Computed values

Formula	Symmetry	Case	Functional	Remark	Local moment on the Re atom (charge -1, in its PAW sphere) [μB]
cubic ordered In0.25Al0.75As	No. 215	Re on the Al site, chemically ordered alloy	r2SCAN meta-GGA	the spin is unsure	0.56